First-principles data

Compound, Symmetry, Theory, Remark, Theoretical band gap [eV]
HfZrSn2Se8, C2, HSE06@PBE, "doubtful: the step to a band edge, which was taken from another method's bands, may not hold here", 1.72